Within DFT (r2SCAN), As on Ga's site with added H near the interface of Al2O3 on As-terminated In0.5Ga0.5As(001) (2.3 Å below the upper Al₂O₃/As-terminated In₀.₅Ga₀.₅As(001) interface (interface 1), in the In₀.₅Ga₀.₅As) (remark: one site in one model; this method missed its lab check) is found to have a d(As-H), q = +1 of 1.511 Å, a ν̃_harm(As-H), charge state +1 of 2116 cm-1, an anharmonic ν(As-H), q = +1 of 2008 cm-1, a harmonic ν̃(As–D) for defect charge +1 of 1506 cm-1 and an anharmonic As-deuterium stretching vibrational frequency in the +1 charge state of 1452 cm-1.